We ran r2SCAN with HSE06 band edges on interstitial W in rhombohedral BaTiO3 (space group R3m) (in the growth that favours it most, with chemical potentials relative to the elements of 0 eV for W) (remark: a lower state may be missing; the guest may have taken a host atom's site; not checked against measurements) and found that its energy of formation for net charge +3 with the electron chemical potential at the VBM is -2.73 eV and its energy of formation for net charge +2 with the electron chemical potential at the VBM is 0.80 eV. We ran r2SCAN with HSE06 band edges on C in an interstitial position in rhombohedral yttrium oxyfluoride (space group R-3m, no. 166) (in the growth that favours it most, with chemical potentials relative to the elements of 0 eV for C) (remark: a lower state may be missing; not checked against measurements) and found that its energy of formation for net charge -1 with the electron chemical potential at the VBM is 10.08 eV, its energy of formation for net charge -2 with the electron chemical potential at the VBM is 14.41 eV and its energy of formation for net charge -3 with the electron chemical potential at the VBM is 20.37 eV. We ran r2SCAN with HSE06 band edges on C on F's site in CaF2 (space group Fm-3m) (in the growth that favours it most, with chemical potentials relative to the elements of 0 eV for C and -6.02 eV for F) (remark: not checked against measurements) and found that its energy of formation for net charge +2 with the electron chemical potential at the VBM is -3.33 eV, its energy of formation for net charge +1 with the electron chemical potential at the VBM is 0.45 eV, its energy of formation for net charge -1 with the electron chemical potential at the VBM is 11.99 eV and its energy of formation for net charge -2 with the electron chemical potential at the VBM is 20.24 eV. We ran r2SCAN+rVV10 with HSE06 band edges on Pd incorporated on the In sublattice in InSb (indium antimonide) (in the growth that favours it most, with chemical potentials relative to the elements of -0.9 eV for Pd and -0.33 eV for In) (remark: an unsure finite-size correction; not checked against measurements) and found that its energy of formation for net charge 0 with the electron chemical potential at the VBM is 2.33 eV and its defect formation energy at mid-gap is 2.33 eV. We ran HSE06 on O in an interstitial position in ZnSe (zinc selenide) (with the pure elements as reservoirs) (remark: a lower state may be missing; not checked against measurements) and found that its energy of formation for net charge +1 with the electron chemical potential at the VBM is 0.37 eV. We ran r2SCAN with HSE06 band edges on Gd incorporated on the Sc sublattice in cubic scandium oxide (space group Ia-3, no. 206) (on the 24d site with 6 O neighbours at a mean 2.12 Å, in the growth that favours it most, with chemical potentials relative to the elements of -7.81 eV for Gd and -8.01 eV for Sc) (remark: the guest's 4f shell is frozen; not checked against measurements) and found that its energy of formation for net charge 0 with the electron chemical potential at the VBM is 0.66 eV and its defect formation energy at mid-gap is 0.66 eV. We ran HSE06 on Pd in an interstitial position in argutite (germanium dioxide) (with the pure elements as reservoirs) (remark: a lower state may be missing; a hybrid suits this metal reservoir poorly; not checked against measurements) and found that its energy of formation for net charge 0 with the electron chemical potential at the VBM is 7.41 eV. We ran r2SCAN with HSE06 band edges on Si incorporated on the O sublattice in rhombohedral perovskite lanthanum aluminate (in the growth that favours it most, with chemical potentials relative to the elements of -0.15 eV for Si and -5.33 eV for O) (remark: an unsure finite-size correction; not checked against measurements) and found that its energy of formation for net charge +6 with the electron chemical potential at the VBM is -11.20 eV, its energy of formation for net charge +5 with the electron chemical potential at the VBM is -7.68 eV, its energy of formation for net charge +4 with the electron chemical potential at the VBM is -6.12 eV and its defect formation energy at mid-gap is 4.51 eV. We ran r2SCAN with HSE06 band edges on Ta in an interstitial position in monoclinic B₄C (boron carbide) (space group Cm, no. 8) (in the growth that favours it most, with chemical potentials relative to the elements of -2.03 eV for Ta) (remark: a lower state may be missing; not checked against measurements) and found that its energy of formation for net charge -2 with the electron chemical potential at the VBM is 15.51 eV. We ran r2SCAN+rVV10 with HSE06 band edges on Ir incorporated on the Ge sublattice in cristobalite-like germanium diselenide (space group I-42d, no. 122) (in the growth that favours it most, with chemical potentials relative to the elements of -1.35 eV for Ir and -0.9 eV for Ge) (remark: an unsure finite-size correction; not checked against measurements) and found that its energy of formation for net charge -4 with the electron chemical potential at the VBM is 10.04 eV and its energy of formation for net charge -5 with the electron chemical potential at the VBM is 12.57 eV. When In incorporated on the La sublattice in hexagonal lanthanum oxide (space group P-3m1, no. 164) (in the growth that favours it most, with chemical potentials relative to the elements of -3.14 eV for In and -7.53 eV for La) is calculated with r2SCAN with HSE06 band edges (remark: not checked against measurements), the energy of formation for net charge +2 with the electron chemical potential at the VBM is -1.01 eV, the energy of formation for net charge 0 with the electron chemical potential at the VBM is 1.14 eV, the energy of formation for net charge -1 with the electron chemical potential at the VBM is 4.74 eV, the energy of formation for net charge -2 with the electron chemical potential at the VBM is 8.26 eV and the defect formation energy at mid-gap is 1.14 eV. When Si incorporated on the Mg sublattice in orthorhombic ordered Mg₀.₅Zn₀.₅O (space group Pmc2₁, no. 26) (an ordered alloy, in the growth that favours it most, with chemical potentials relative to the elements of -3.1 eV for Si and -2.66 eV for Mg) is calculated with r2SCAN with HSE06 band edges (remark: the host itself is unstable; the chemical potentials are unsure; not checked against measurements), the energy of formation for net charge +2 with the electron chemical potential at the VBM is -5.04 eV and the defect formation energy at mid-gap is -1.18 eV. We ran r2SCAN with HSE06 band edges + a polaron self-interaction correction on Be incorporated on the Si sublattice in orthorhombic Si₂CN₄ (silicon carbodiimide nitride) (space group Aea2, no. 41) (with chemical potentials relative to the elements of -2.6 eV for Be and -2.98 eV for Si) (remark: the host itself is unstable; the chemical potentials are unsure; not checked against measurements) and found that its energy of formation for net charge -1 with the electron chemical potential at the VBM is 4.49 eV. When vanadium incorporated on the Al sublattice in cubic ordered AlSb₀.₁₂₅As₀.₈₇₅ (space group F-43m, no. 216) (an ordered alloy, on the 16e site with 3 As + 1 Sb neighbours at a mean 2.49 Å, in the growth that favours it most, with chemical potentials relative to the elements of -0.4 eV for V and -0.32 eV for Al) is calculated with r2SCAN with HSE06 band edges (remark: not checked against measurements), the energy of formation for net charge +1 with the electron chemical potential at the VBM is 1.10 eV, the energy of formation for net charge 0 with the electron chemical potential at the VBM is 1.23 eV, the energy of formation for net charge -1 with the electron chemical potential at the VBM is 2.89 eV, the energy of formation for net charge -2 with the electron chemical potential at the VBM is 5.14 eV and the defect formation energy at mid-gap is 1.23 eV. We ran r2SCAN with HSE06 band edges + a hydrogenic model with r2SCAN's band mass on S incorporated on the P sublattice in cubic ordered In₀.₂₅Al₀.₇₅P (space group P-43m, no. 215) (an ordered alloy, in the growth that favours it most, with chemical potentials relative to the elements of -1.44 eV for S and -0.55 eV for P) (remark: not checked against measurements) and found that its energy of formation for net charge 0 with the electron chemical potential at the VBM is 1.42 eV. We ran r2SCAN+rVV10 with HSE06 band edges on C incorporated on the As sublattice in tetragonal ordered AlSb₀.₅As₀.₅ (space group P-4m2, no. 115) (an ordered alloy, in the growth that favours it most, with chemical potentials relative to the elements of 0 eV for C and -0.82 eV for As) (remark: not checked against measurements) and found that its energy of formation for net charge -1 with the electron chemical potential at the VBM is 2.12 eV and its defect formation energy at mid-gap is 1.45 eV. We ran r2SCAN with HSE06 band edges on Ru in an interstitial position in cubic ordered Ga₀.₂₅Al₀.₇₅P (space group P-43m, no. 215) (an ordered alloy, in the growth that favours it most, with chemical potentials relative to the elements of -0.7 eV for Ru) (remark: a lower state may be missing; not checked against measurements) and found that its energy of formation for net charge +2 with the electron chemical potential at the VBM is 1.06 eV, its energy of formation for net charge +1 with the electron chemical potential at the VBM is 1.87 eV, its energy of formation for net charge 0 with the electron chemical potential at the VBM is 3.18 eV, its energy of formation for net charge -1 with the electron chemical potential at the VBM is 5.30 eV, its energy of formation for net charge -2 with the electron chemical potential at the VBM is 7.29 eV and its defect formation energy at mid-gap is 3.03 eV. We ran r2SCAN with HSE06 band edges on Re incorporated on the Al sublattice in YAG (YAG) (on the 16a site with 6 O neighbours at a mean 1.92 Å, in the growth that favours it most, with chemical potentials relative to the elements of 0 eV for Re and -4.69 eV for Al) (remark: not checked against measurements) and found that its energy of formation for net charge +2 with the electron chemical potential at the VBM is -4.61 eV, its energy of formation for net charge +1 with the electron chemical potential at the VBM is -2.41 eV, its energy of formation for net charge 0 with the electron chemical potential at the VBM is 2.50 eV, its energy of formation for net charge -1 with the electron chemical potential at the VBM is 7.97 eV, its energy of formation for net charge -2 with the electron chemical potential at the VBM is 13.63 eV and its defect formation energy at mid-gap is 0.72 eV.